Simulation summary

Q: What does DFT-PBEsol give for the (100) surface of BaGaAlTe4 (space group P4/nbm) (4.2 Å film)?
A: The E_vac − E_CBM is 3.44 eV.